When Si on B's site in BN (F-43m) (charge 0, spin 1/2, about C3v symmetry, nucleus: B with 4 N at 1.54 to 1.57 Å, 2.61 Å from the atom with the most spin, mean of 6 alike) is calculated with DD-PBE0 on HSE06 geometries (remark: this charge is never the stable one; the cell is far too small for this state), the isotropic ¹¹B hyperfine coupling a is -0.15 MHz, the axial ¹¹B hyperfine coupling b (A∥ = a + 2b) is 0.61 MHz, the quadrupole coupling eQVzz/h of ¹¹B is 0.50 MHz and the net spin on the atom (in its Voronoi cell) is 0.010 electrons.
We ran HSE06 hybrid DFT on the B_Ga–V_As center in gallium monoarsenide (charge 0, spin 1/2, about Cs symmetry, nucleus: B with 3 As at 2.06 to 2.07 Å, part of the defect and with the most spin) (remark: this charge is never the stable one; in a test radical the isotropic part was over 25% off the all-electron value) and found that its isotropic ¹¹B hyperfine coupling a is 122 MHz and its axial ¹¹B hyperfine coupling b (A∥ = a + 2b) is 31.1 MHz.